1. a-SiO₂ (4.1 OH/nm²), W(CO)6 adsorbed, 1.45 nm² cell: transition-state theory on optB88-vdW//r2SCAN+rVV10 (remark: not checked against measurements; one patch of a glass that a learned potential made; the slab has a lower form) Arrhenius activation energy of molecular desorption (250 °C) 0.85 eV, log10 of the rate constant of molecular desorption in s⁻¹ (150 °C) 7.5, log10 of the rate constant of molecular desorption in s⁻¹ (250 °C) 9.5, log10 of the rate constant of molecular desorption in s⁻¹ (350 °C) 10.8, log10 of the rate constant of molecular desorption in s⁻¹ (450 °C) 11.7
2. hydroxylated m-ZrO₂(1̄11) with 4.5 bridging OH/nm², H2O adsorbed on a full inhibitor layer of butylphosphonic acid (bound by BuPO3H2 + OH* → PC4H10O3* + H2O; 4.5 per nm²), 1.33 nm² cell: transition-state theory on optB88-vdW//r2SCAN+rVV10 (remark: r2SCAN+rVV10 missed its lab check on layers' densities and losses; the reference surface relaxed to a lower form) Arrhenius activation energy of molecular desorption (250 °C) 0.33 eV, log10 of the rate constant of molecular desorption in s⁻¹ (150 °C) 10.9, log10 of the rate constant of molecular desorption in s⁻¹ (250 °C) 11.7, log10 of the rate constant of molecular desorption in s⁻¹ (350 °C) 12.2, log10 of the rate constant of molecular desorption in s⁻¹ (450 °C) 12.5
3. a-TiO₂ (4.1 OH/nm²), tetrakis(dimethylamido)hafnium adsorbed on a full inhibitor layer of pyridine (bound by pyridine + H* → C5H6N*; 1.4 per nm²), 1.46 nm² cell: transition-state theory on rev-vdW-DF2//r2SCAN+rVV10 (remark: not checked against measurements; one patch of a glass that a learned potential made; the reference layer relaxed to a lower form; with estimated vibrations) Arrhenius activation energy of molecular desorption (250 °C) 1.37 eV, log10 of the rate constant of molecular desorption in s⁻¹ (150 °C) 6.7, log10 of the rate constant of molecular desorption in s⁻¹ (250 °C) 9.8, log10 of the rate constant of molecular desorption in s⁻¹ (350 °C) 11.9
4. bare W(110), MoOF4 adsorbed on a full inhibitor layer of acetic acid (bound by AcOH → C2H3O2* + ½ H2; 7.4 per nm²), less one molecule per cell,, 1.48 nm² cell: transition-state theory on optB88-vdW//r2SCAN+rVV10 (remark: not checked against measurements; the inhibitors move aside, over an unknown barrier; with estimated vibrations) Arrhenius activation energy of molecular desorption (400 °C) 1.19 eV, log10 of the rate constant of molecular desorption in s⁻¹ (250 °C) 7.1, log10 of the rate constant of molecular desorption in s⁻¹ (400 °C) 9.6, log10 of the rate constant of molecular desorption in s⁻¹ (550 °C) 11.2
5. amorphous WO3 with 4.1 OH per nm² (a model of tungsten's native oxide), tetrakis(dimethylamido)hafnium adsorbed on a full inhibitor layer of (dimethylamino)trimethylsilane (bound by SiMe3(NMe2) + H* → SiC3H9* + C2H7N; 2.7 per nm²), less one molecule per cell,, 1.46 nm² cell: transition-state theory on r2SCAN+rVV10 (remark: not checked against measurements; one patch of a glass that a learned potential made; with estimated vibrations) Arrhenius activation energy of molecular desorption (250 °C) 0.65 eV, log10 of the prefactor of molecular desorption in s⁻¹ (250 °C) 19.1, log10 of the rate constant of molecular desorption in s⁻¹ (150 °C) 11.3, log10 of the rate constant of molecular desorption in s⁻¹ (250 °C) 12.8
6. amorphous Si₃N₄ with 4.3 NH₂ and 4.3 NH per 100 Å² of surface, dicarbonyl(cyclopentadienyl)(ethyl)ruthenium adsorbed on a full inhibitor layer of acetylacetone (enol) (bound by Hacac + NH2* → C5H7O2* + NH3; 3.4 per nm²), 1.16 nm² cell: transition-state theory on r2SCAN+rVV10 (remark: not checked against measurements; one patch of a glass that a learned potential made; the slab has a lower form; with estimated vibrations) Arrhenius activation energy of molecular desorption (250 °C) 0.56 eV, log10 of the prefactor of molecular desorption in s⁻¹ (250 °C) 17.9, log10 of the rate constant of molecular desorption in s⁻¹ (150 °C) 11.3, log10 of the rate constant of molecular desorption in s⁻¹ (250 °C) 12.6
7. bare TiN(100) slab, bis(ethylbenzene)molybdenum adsorbed on a full inhibitor layer of 3-hexyne (bound by hexyne → C6H9* + ½ H2; 2.8 per nm²), less one molecule per cell,, 1.78 nm² cell: transition-state theory on optB88-vdW//r2SCAN+rVV10 (remark: not checked against measurements; a structure isn't fully relaxed; with estimated vibrations) Arrhenius activation energy of molecular desorption (250 °C) 1.11 eV, log10 of the rate constant of molecular desorption in s⁻¹ (150 °C) 5.3, log10 of the rate constant of molecular desorption in s⁻¹ (250 °C) 7.8, log10 of the rate constant of molecular desorption in s⁻¹ (350 °C) 9.5
8. a-HfO₂ (6.7 OH/nm²), H2O adsorbed on a full inhibitor layer of pyrrole (bound by pyrrole + OH* → C4H4N* + H2O; 3.3 per nm²), 1.19 nm² cell: transition-state theory on HSE06-D3(BJ)//r2SCAN+rVV10 (remark: r2SCAN+rVV10 missed its lab check on layers' densities and losses; one patch of a glass that a learned potential made) Arrhenius activation energy of molecular desorption (250 °C) 0.88 eV, log10 of the rate constant of molecular desorption in s⁻¹ (150 °C) 5.9, log10 of the rate constant of molecular desorption in s⁻¹ (250 °C) 7.9, log10 of the rate constant of molecular desorption in s⁻¹ (350 °C) 9.3, log10 of the rate constant of molecular desorption in s⁻¹ (450 °C) 10.2